Task: estimate the rVV10 result for monoclinic PS (#12).
Answer: mean distance between the phosphorus site and the 3 closest atoms 2.218 Å

Q: What does hybrid DFT (HSE06) give for monoclinic Ag2CuFr3P2 (#12)?
A: The mean distance between the phosphorus site and the 3 closest atoms is 2.383 Å.

Task: estimate the DFT-PBEsol result for monoclinic BiFe2Sr2PN (#8).
Answer: mean distance between the phosphorus site and the 3 closest atoms 2.265 Å

Task: estimate the r2SCAN+D3(BJ) result for monoclinic P2S3 (#14).
Answer: mean distance between the phosphorus site and the 3 closest atoms 2.130 Å